First-principles data

formula & space group & case & functional & remark & specific surface energy [J m⁻²] & lab value \\
\hline
wurtzite cadmium oxide & - & (10-10) surface plane, 9.4 Å film & MACE-MPA-0+D3(BJ) (machine-learned potential) & - & 0.91 & CdO (Fm-3m): mean surface energy = 0.5 J/m² (rough surface enthalpy from heat of dissolution of powder, heat of solution calorimetry) \\
magnesium oxide (MgO) & - & (001) surface plane, 10.5 Å film & PBE+D3(BJ) & - & 1.38 & surface energy = 1.2 J/m² (rock-salt, (001) face) \\
cesium tin(IV) iodide double perovskite & - & (111) surface plane, 20.9 Å film & PET-MAD-S 1.6 (machine-learned potential) & - & 0.07 & - \\
α-zirconium & - & (11-20) surface plane, 9.6 Å film & MACE-MPA-0 (machine-learned potential) & - & 1.66 & Zr (α (hcp), P63/mmc): mean surface energy = 1.9 J/m² \\
monoclinic Ga$_4$AlPAs$_4$ & Cm & (010) surface plane, 6.0 Å film & CHGNet 0.3.0 (machine-learned potential) & - & 0.34 & - \\
rhombohedral TiNbCN & R3m & (11-20) surface plane, 6.1 Å film & SevenNet-0 (machine-learned potential) & - & 2.43 & - \\
orthorhombic TaMo & Cmmm & (010) surface plane, 6.9 Å film & DFT (PBEsol) & - & 2.89 & - \\
wurtzite aluminum phosphide & - & (10-10) surface plane, 13.4 Å film & DFT (PBEsol) & - & 0.88 & - \\
orthorhombic PtNiSi$_2$ & Pmc2$_1$ & (010) surface plane, 11.6 Å film & DFT (PBEsol) & - & 2.33 & - \\
cubic yttrium dodecaboride (YB$_{12}$) & Fm-3m & (001) surface plane, 11.2 Å film & DFT (PBE) & doubtful: it includes the strain energy of another functional's geometry & 3.70 & - \\
NiMn & R-3m & (10-10) surface, 6.3 Å film & PET-OMat-S (machine-learned potential) & - & 2.25 & - \\
ZnSnCTe & R3m & (11-20) surface, 3.8 Å film & DFT (PBEsol) & - & 0.49 & - \\
rhombohedral BeGePAs & R3m & (11-20) surface plane, 9.4 Å film & BLYP & doubtful: it includes the strain energy of another functional's geometry & 0.56 & - \\
B20 NiSi & P213 & (001) surface, 8.9 Å film & DFT (PBE) & doubtful: it includes the strain energy of another functional's geometry & 0.77 & - \\
hcp Mn & P63/mmc & (0001) surface, 4.0 Å film & DFT (PBEsol) & doubtful & 3.01 & - \\
C54 titanium digermanide & Fddd & (100) surface plane, 6.3 Å film & DFT (PBE) & - & 1.54 & - \\
NiCu5 & C2/m & (110) surface, 9.8 Å film & r2SCAN meta-GGA & doubtful: it includes the strain energy of another functional's geometry & 1.92 & - \\
tetragonal LiAg$_2$Cd & P4/mmm & (110) surface plane, 6.8 Å film & PBE+D3(BJ) & doubtful: it includes the strain energy of another functional's geometry & 1.14 & - \\
tetragonal PdNiGaAl & P4mm & (110) surface plane, 8.3 Å film & DFT (PBE) & doubtful: it includes the strain energy of another functional's geometry & 1.16 & - \\
rock-salt scandium monosulfide & Fm-3m & (110) surface plane, 9.1 Å film & r2SCAN meta-GGA & - & 1.14 & - \\
monoclinic PtPdTe$_4$ & P2$_1$/c & (001) surface plane, 13.3 Å film & DFT (PBEsol) & - & 0.40 & - \\
cubic cobalt (Co) & Fm-3m & (001) surface plane, 14.1 Å film & WC & doubtful: it includes the strain energy of another functional's geometry & 2.91 & Co (Fm-3m): mean surface energy = 1.95 J/m² (solid at melting point) \\
ZrAlC2 & P4/mmm & (110) surface, 4.6 Å film & DFT (PBEsol) & - & 1.23 & - \\
PtCuAl3 & P3m1 & (11-20) surface, 4.2 Å film & EAM (force field) & - & 1.14 & - \\